Li2PtBr6 in Fm-3m
functional: r2SCAN meta-GGA
me*: 0.41 m_0

PbSO3 in P21/m, +2.4% shear strain between [010] and [100]
functional: LAK
me*: 0.70 m_0